Computed values

AlLa₃S₇V (P6₃, hexagonal); r2SCAN and HSE06; low-frequency dielectric constant: 15.3
Ag6MgF8 (R-3); DFT (r2SCAN); low-frequency dielectric constant: 11.3
Br₁₀PdY₆ (P1̄, triclinic); r2SCAN and r2SCAN+rVV10; low-frequency dielectric constant: 10.8
type-VIII clathrate elemental silicon; DFT (r2SCAN); low-frequency dielectric constant: 10.9 [experiment: Si (phase not stated): static permittivity 12 (77 K)]
Al₅Sb₃Se₃ (Pmm2, orthorhombic); r2SCAN and r2SCAN+rVV10; low-frequency dielectric constant: 9.7
alpha-rhombohedral elemental boron; DFT (r2SCAN); low-frequency dielectric constant: 9.2 [experiment: B (phase not stated): static permittivity 13 (at 0.5 MHz)]
SrLaAgTe3 (Cmcm); r2SCAN and r2SCAN+rVV10; low-frequency dielectric constant: 15.6
MgGe(BO3)2 (R-3); DFT (r2SCAN); low-frequency dielectric constant: 8.2